DFT results

r2SCAN predicts that Cu2CdSnSe2S2 (space group C2) (T/K = 300) has a κL along a in a single 100 nm grain of 1.7 W/m-K, a κL ∥ b (within one 100 nm grain) of 2.0 W/m-K and a lattice thermal conductivity κL of an individual 100 nm crystallite along the c axis of 2.1 W/m-K.

r2SCAN gives Cd2BeO3 (space group Cmc21) (at 300 K) a κL along a in a single 100 nm grain of 2.8 W/m-K, a κL ∥ b (within one 100 nm grain) of 3.1 W/m-K and a lattice thermal conductivity κL of an individual 100 nm crystallite along the c axis of 4.3 W/m-K.